First-principles data

| compound | space group | system | functional | length of the most stretched Pd–Si bond at 0% tensile strain [Å] | length of the most stretched Pd–Si bond at 1% tensile strain [Å] | length of the most stretched Pd–Si bond at 2.5% tensile strain [Å] | length of the most stretched Pd–Si bond at 5% tensile strain [Å] | length of the most stretched Pd–Si bond at 7.5% tensile strain [Å] | length of the most stretched Pd–Si bond at 10% tensile strain [Å] |
|---|---|---|---|---|---|---|---|---|---|
| PdSi | Pnma | MnP-type structure, axes b < a < c, in tension along [001], other stresses relaxed | r2SCAN | 2.528 | 2.540 | 2.556 | 2.585 | 2.619 | 2.656 |